DFT (r2SCAN) predicts that EuHfN2 (space group Fd-3m) has an E$_{form}$ of -1.73 eV atom⁻¹.

DFT (r2SCAN) gives BaS$_{4}$Sn$_{2}$ (space group Ama2) a volume per atom of 29.2 Å^3/atom.